Compound, Space group, System, experiment, Theory, Remark, Result
Ni8AuPdSn2, P3m1, -, -, HSE06, -, electronic density of states near the Fermi level (within about 0.4 eV) 0.553 states/eV per atom
TaB12, Fm-3m, -, -, PET-OMat-S (machine-learned potential), -, volume 7.6 Å³ per atom
BrCs2I3Sn, I4mm, -, -, PBEsol, -, volume 49.5 Å³ per atom
C10H14O4Pt, P-1, "+1% biaxial strain in the (001) plane, other dimensions held", -, r2SCAN+rVV10, -, calculated bandgap 2.59 eV
CuFe2Zr3, Cmmm, +2% biaxial strain in the (001) plane, -, EAM (force field), -, E_strained − E_unstrained 5.000 meV/atom; mean in-plane stress (negative in compression) 2.485 GPa
Ni3Au4, I4/mmm, -2.4% uniaxial strain along [100], -, PBEsol, -, volume 14.1 Å³ per atom
bcc Mo, -, -, -, PBEsol+DMFT, -, largest screened d-shell local moment in the paramagnetic phase 0.043 μ_B; highest instantaneous on-site magnetic moment of the d electrons 1.750 μ_B; effective mass enhancement 1.100
AgCo4Ni3, P3m1, -1.5% biaxial strain in the (0001) plane, -, PBEsol, -, strain perpendicular to the (0001) plane 0.928 %
α-O3W, P4/nmm, +2.25% shear strain between [001] and [100], "unstrained O3W (P21/c): smallest direct gap = 3.5 eV (direct optical gap, photoelectrochemical)", HSE06, -, calculated minimum direct band gap 1.730 eV; E_strained − E_unstrained 1.394 meV/atom; tangential stress 1.415 GPa
ZrSeTe, P-1, on the lattice of ReSeTe, -, rev-vdW-DF2, -, "average nearest-neighbor distance 2.699 Å; ⟨d_NN⟩ (Zr site, 9-fold coordination) 2.980 Å"
CTe2, R-3c, at 1 GPa, -, BEEF-vdW, -, calculated minimum direct band gap 1.152 eV
CoNiRu2, P4/mmm, -, -, PBEsol, -, electronic density of states near the Fermi level (within about 0.2 eV) 1.330 states/eV per atom; average electron speed at the Fermi level 3.297 10⁵ m/s; spin polarization near E_F -10.97 %; max. atomic spin moment m_s 0.816 μ_B; orbital magnetic moment μ_L of the most magnetic species 0.029 μ_B
ordered BeSiP1.5As0.5, P1, P1 order with 58% unlike pairs, -, PBEsol, -, harmonic average of the effective mass of holes over crystal directions 0.312 mₑ; ΔE relative to the C2 configuration 37.74 meV/atom
FeCo2Ga3, P4/mmm, +3% biaxial strain in the (001) plane, -, SevenNet-0 (machine-learned potential), -, volume 12.4 Å³ per atom
TiTaCo3Ag, R3m, on the lattice of TiTaCo3Cu, -, HSE06, -, electronic density of states near the Fermi level (within about 0.2 eV) 0.614 states/eV per atom
Ag2P4Pb3Zn2, P-3m1, -, -, PET-OMat-S (machine-learned potential), -, E_form 0.00 eV atom⁻¹
Mn2N3Sr, Cmcm, -1.5% biaxial strain in the (010) plane, -, PBEsol, -, volume 13.2 Å³ per atom
Al3Cu7Ru2, I-4m2, +2% biaxial strain in the (001) plane, -, PET-OMat-S (machine-learned potential), -, volume 12.8 Å³ per atom
Cu3NbTi4, P4/mmm, -, -, PBEsol, -, volume 14.7 Å³ per atom
pyrochlore-type La2O7Zr2, -, -1% biaxial strain in the (001) plane, -, PBEsol, -, harmonic average of the effective mass of holes over crystal directions 0.804 mₑ; E_strained − E_unstrained 2.671 meV/atom; mean in-plane stress (negative in compression) -3.068 GPa
O6Pb2ScTa, I4/m, at 6 GPa, -, rev-vdW-DF2, -, calculated bandgap 2.35 eV
ordered W0.5Mo0.5S0.5Se1.5, P21/m, at 1 GPa, -, rev-vdW-DF2, -, calculated bandgap 0.76 eV
Cl4H2Sn2, P21/c, -, -, LDA, -, E_form -0.80 eV atom⁻¹
CuPt, Cmmm, -, "CuPt (rhombohedral mineral, R-3m): density = 15.63 g/cm³ (calculated from X-ray cell)", r2SCAN, -, ρ 15.86 g/cc; average nearest-neighbor distance 2.592 Å; cell length a 5.374 Å; unit-cell parameter b 14.79 Å; cell length c 2.725 Å; smallest separation between any platinum atom and another atom 2.611 Å
thortveitite-type Ge2In2O7, C2/m, -, -, r2SCAN, -, "⟨d_NN⟩ (In site, 5-fold coordination) 2.170 Å"
Rh2O3(II)-type Fe2O3, Pbcn, -2.25% biaxial strain in the (100) plane, "unstrained Fe2O3 (α, corundum, R-3c): ordered moment = 5 μB (for Fe, approximate, neutron diffraction)", BEEF-vdW, -, electronic density of states near the Fermi level (within about 0.4 eV) 1.237 states/eV per atom; spin polarization near E_F -25.84 %; max. atomic spin moment m_s 3.397 μ_B
Ge2Y, I41/amd, "+2% biaxial strain in the (001) plane, other dimensions held", -, BLYP, -, electronic density of states near the Fermi level (within about 0.2 eV) 0.354 states/eV per atom
MnSe3V, P21/m, "+2.25% biaxial strain in the (001) plane, other dimensions held", -, HSE06, -, electronic density of states near the Fermi level (within about 0.2 eV) 0.109 states/eV per atom; max. atomic spin moment m_s 4.077 μ_B
ordered Mg0.5Cd0.5Te, P-4m2, -, -, PBEsol, -, volume 33.8 Å³ per atom
AgCa2Cl6Li, R3, -1% biaxial strain in the (0001) plane, -, optPBE-vdW, doubtful, harmonic average of the effective mass of holes over crystal directions 3.874 mₑ
BaLuMn2O6, P4/mmm, -, -, PBEsol+DMFT, -, largest screened d-shell local moment in the paramagnetic phase 3.367 μ_B; highest instantaneous on-site magnetic moment of the d electrons 3.548 μ_B
Mn2PtSc3, P4/mmm, -, -, PBEsol, -, calculated bandgap 0.00 eV